First-principles data

Task: estimate the GGA-PBEsol result for the band of the O-H stretch of OH bonded to Si (the higher in wavenumber of 2 such; one mode per cell) at the reacting site before the step O-SiH2I* + H2O → O-SiH2(OH)* + HI (earlier: SiH2I2 binds at O-H and loses I as HI) on α-cristobalite SiO2(101) slab bearing 4.9 single silanols (≡Si-OH) per square nanometer of surface (1.6 nm² surface cell) (remark: not checked against measurements; rough, from few k-points).
Answer: IR band intensity per simulation cell (sum over both field directions parallel to the surface) 1.8 km/mol

Q: What does GGA-PBEsol give for the band of the scissor of NH2 bonded to Si (9 modes per cell) on β-Si3N4(0001) surface terminated with 6.0 NH2 and 6.0 NH per nm² (1.5 nm² surface cell) (remark: not checked against measurements)?
A: The IR band intensity per simulation cell (electric field along the surface normal) is 280 km/mol.

Q: What does r2SCAN+rVV10 give for the band of the antisymmetric Hf-Cl stretch of Cl bonded to Hf (mixed with the motion of the slab's own bonds; one mode per cell) at the reacting site after the step N-H* + HfCl4 → N-HfCl3* + HCl on Si(100)-2×1 saturated with one NH2 and one H per dimer (NH2 groups aligned on one side of the row) (1.2 nm² surface cell) (remark: not checked against measurements; this method's intensities are noisy on Si and Ge, and weak ones by twofold or more; the product may have lower forms; less sure, as it couples to atoms that were held)?
A: The IR band intensity per simulation cell (electric field along the surface normal) is 1.7 km/mol.